{"compound": "Ba16Hf15O48Te", "space_group": "No. 160", "method": "HSE", "theoretical band-gap energy [eV]": 3.4}
{"compound": "MoO6TaTh", "space_group": "No. 7", "method": "r2SCAN+U+rVV10", "net magnetic moment μ [Bohr magnetons per atom]": 0.0}
{"compound": "Pd12Cu6Al", "space_group": "R-3", "method": "r²SCAN", "theoretical band-gap energy [eV]": 0.0}
{"compound": "AgCu2I4Li(102)", "space_group": "No. 121", "method": "r²SCAN", "γ_surf [J m⁻²]": 0.1}
{"compound": "Ga2GeNi3", "space_group": "No. 164", "method": "r²SCAN", "K0 [GPa]": 169}
{"compound": "NaW3S7", "space_group": "P1", "method": "the study of doping limits (r2SCAN+rVV10, against HSE06's band edges)", "p-type Fermi level limit above Ev [eV]": 0.94}
{"compound": "La2O4Pt", "space_group": "No. 139", "method": "r²SCAN", "formation energy [eV per atom]": -2.8}
{"compound": "NOZr4", "space_group": "No. 109", "method": "r²SCAN", "formation energy [eV per atom]": -1.7}
{"compound": "F7GaPb", "space_group": "No. 152", "method": "HSE", "theoretical band-gap energy [eV]": 4.9}
{"compound": "Cs2NaBiBr6", "space_group": "Fm-3m", "system": "(110) surface", "method": "r2SCAN+rVV10", "γ_surf [J m⁻²]": 0.2}
{"compound": "HfNi6W", "space_group": "No. 194", "method": "r²SCAN", "formation energy [eV per atom]": -0.2}
{"compound": "CuMgPt2", "space_group": "No. 123", "system": "v_Mg^0", "method": "r²SCAN", "net moment change per monovacancy (ΔM_vac) [μ_B]": 0.00}
{"compound": "K2LiSe4V", "space_group": "No. 70", "method": "r2SCAN+rVV10", "theoretical band-gap energy [eV]": 1.3}
{"compound": "MoSi2Zr2(221)", "space_group": "No. 127", "method": "r²SCAN", "γ_surf [J m⁻²]": 2.3}
{"compound": "BeNNa", "space_group": "No. 198", "method": "r²SCAN", "atomic volume [Å^3/atom]": 10}
{"compound": "GaNi2Si3", "space_group": "No. 166", "method": "r²SCAN", "density ρ [g cm⁻³]": 5.65, "energy above the convex hull of competing phases [meV per atom]": -16, "atomisation energy per atom [eV per atom]": 4.73, "DOS at EF [per eV per atom]": 0.17}
{"compound": "BeS2O7", "space_group": "P-421m", "method": "r2SCAN+rVV10", "density ρ [g cm⁻³]": 2.64, "energy above the convex hull of competing phases [meV per atom]": 50, "atomisation energy per atom [eV per atom]": 4.62}
{"compound": "MgGaAlSnN4", "space_group": "I-4", "method": "HSE", "theoretical smallest valence-to-conduction band separation at the same k-point [eV]": 2.90}
{"compound": "SbTi", "space_group": "No. 198", "method": "r²SCAN", "shear modulus G [GPa]": 58, "elastic modulus [GPa]": 148}
{"compound": "CaO5Ti2", "space_group": "No. 4", "method": "HSE", "theoretical band-gap energy [eV]": 3.5}
{"compound": "AgC4N3", "space_group": "No. 46", "method": "r²SCAN", "r2SCAN high-frequency relative permittivity": 3.34}
{"compound": "NY", "space_group": "No. 194", "method": "r²SCAN", "K0 [GPa]": 137}
{"compound": "KN3O2Sc4", "space_group": "No. 166", "method": "r2SCAN+rVV10", "formation energy [eV per atom]": -2.6}
{"compound": "GaIO6Zn", "space_group": "No. 102", "system": "atoms: as cut", "method": "G0W0@r2SCAN", "one-shot GW band gap [eV]": 2.89}
{"compound": "Ge7Ir3", "space_group": "No. 229", "method": "r²SCAN", "formation energy [eV per atom]": -0.2}
{"compound": "B2O4Pb(100)", "space_group": "No. 40", "method": "r²SCAN", "γ_surf [J m⁻²]": 0.3}
{"compound": "AgAlO2(110)", "space_group": "No. 33", "method": "r²SCAN", "γ_surf [J m⁻²]": 1.2}
{"compound": "BeMgO2", "space_group": "No. 122", "method": "r²SCAN", "K0 [GPa]": 164}
{"compound": "Gd3O12Sb5", "space_group": "No. 217", "method": "HSE", "theoretical band-gap energy [eV]": 4.2}
{"compound": "IrSn3", "space_group": "Cmce", "system": "(100) surface", "method": "r²SCAN", "γ_surf [J m⁻²]": 0.7}
{"compound": "KNaSr3Ir8Si8", "space_group": "I4mm", "method": "r²SCAN", "net magnetic moment μ [Bohr magnetons per atom]": 0.0}
{"compound": "N7Sc5Ti4", "space_group": "No. 12", "system": "O as a dilute alloying solute", "method": "r²SCAN", "heat of solution of oxygen on the nitrogen sublattice [eV]": -6.73, "ΔH_sol(O on N site) at saturation [eV]": 0.27, "relaxation volume of O on the N site [Å3]": -1.6}